Simulation summary

When the reaction Zr(HCOO)2* + 2 F* → Zr vacancy + ZrF2(HCOO)2(g) at a top Zr atom (originally bonded to 6 F; already out on the surface, 6.4 Å from its lattice site) on surface-fluorinated monoclinic ZrO$_{2}$(-111) (F coverage: 18.0 atoms/nm²) (in a rebuilt form of the surface, 1.33 nm² cell) is calculated with r²SCAN+rVV10 (remark: not checked against measurements; includes a rearrangement of the surface; the surface has many rebuilt forms, and lower ones may exist; the surface is metastable, as it has a lower form), the energy to desorb the etch product is 3.72 eV.
We ran r²SCAN ΔSCF on r²SCAN+rVV10 geometries on a surface W atom (bonded to 10 W, and to Cl and Al of the adsorbate; 0.1 Å above the adsorbate-free surface's top heavy atom; one of 2 alike) beside intact adsorbed AlCl3 on adsorbate-free W(110) (coverage 0.88 per nm²) (remark: its lab check passed, but had no case like this; at best metastable, as a reacted form is lower) and found that its BE(W 4f7/2) relative to the Fermi edge with single-line experimental calibration is 31.33 eV, its ΔBE(W 4f7/2) vs. the substrate peak is -0.06 eV, its W 4f7/2 XPS shift due to initial-state effects, measured from the substrate's own peak is 0.10 eV and its W 4f7/2 final-state shift vs. the substrate line is -0.16 eV.
When the reaction 3 Al(CH3CH(CH2)CH3)3(g) + Ni(EtCp)2(g) → NiAl3(s) + 2 cyclo[C(CHCH3)CHCHCHCH](g) + 9 CH3C(CH2)CH3(g) + 11/2 H2(g) is calculated with rev-vdW-DF2 (remark: this method missed its lab check, putting depositions too far uphill), the ΔE$_{rxn}$ (electronic) is 6.00 eV, the free energy change of the reaction at 200 °C, 1 bar of each gas is -4.30 eV, the free energy change of the reaction at 300 °C, 1 bar of each gas is -6.11 eV and the free energy change of the reaction at 400 °C, 1 bar of each gas is -7.93 eV.
We ran DD-PBE0 on HSE06 geometries on a vacancy on the O sublattice neighboring a P substitutional on Si in hafnium silicate (I4$_{1}$/amd, tetragonal) (charge 0, spin 1/2, about Cs symmetry, nucleus: O with 1 P at 1.61 Å and 2 Hf at 2.25 to 2.31 Å, 2.25 Å from the atom with the most spin) (remark: this charge is never the stable one) and found that its isotropic hyperfine parameter a for ¹⁷O is 8.23 MHz, its axial component of the ¹⁷O hyperfine tensor, (A∥ − A$_{iso}$)/2 is 0.53 MHz, its ¹⁷O NQCC is -5.07 MHz and its Voronoi spin population of the atom is 0.004 electrons.
We ran RPBE//rev-vdW-DF2 on WCl$_{5}$* + Si* → WCl$_{4}$* + SiCl* on tetragonal WSi$_{2}$(112) (Si termination, precovered with 14.5 Si per nm²) (1.24 nm² cell) (remark: the surface itself rearranges; an adsorbed state may be short-lived; the layer rearranges into a lower form than its reference; the barrier may be too high, as the path starts above the reactants' lowest state; the search may have missed a lower arrangement of the layer; the path may rise further; only an estimate, as no saddle converged; further bonds break past the saddle) and found that its reverse E$_{a}$ relative to isolated adsorbed products is 2.85 eV.
We ran DFT-PBEsol on the band of the symmetric C-H stretch of CH3 bonded to C (2 modes per cell) at the reacting site after the step AlMe2(OiPr) → AlMe(OiPr)* + Me* on bare Mo(110) (1.1 nm² cell) (remark: the product may have lower forms) and found that its d$_{avg}$ of the bonds involved in the stretching mode is 1.106 Å.
We ran ωB97X-D3(BJ) on the transition state of the gas-phase ligand exchange Mo(CH2CHCH2)Cp(CO)2 + BCl3 → MoCpCl(CO)2 + BCl2CH2CHCH2 (singlet path, step 2 of 2) and found that its B-C internuclear distance for the bond formed in going from reactants to products is 1.57 Å and its MBO of the B–C bond that forms in the reaction is 1.14.
We ran DFT-r2SCAN on interstitial Ti ($\mathrm{Ti_{i}}$) diffusion in Ta$_{2}$AlC (P6$_{3}$/mmc, hexagonal) and found that its magnetic moment of Ti at the transition state is 0.68 μB, its relaxation volume ΔV$_{rel}$ at the transition state is 16.6 Å³, its closest Ti-Al contact in the saddle-point configuration is 2.50 Å and its closest Ti-Ta contact in the saddle-point configuration is 2.65 Å.